Simulation summary

W2C (P-31m, #162), bismuth substitutional on tungsten, chemical potentials bounded by the elemental phases or spontaneous vacancy formation, competing compounds not considered / r2SCAN (remark: not checked against measurements) / solution energy (W-rich, Bi from bulk Bi) 5.77 eV / solution energy (C-rich, Bi from bulk Bi) 5.73 eV
Mo3Si (Pm-3n, #223), interstitial antimony atom / PBEsol on r2SCAN geometries (remark: not checked against measurements; it pushes an atom of Si off its site) / solution energy (against bulk Sb) 7.59 eV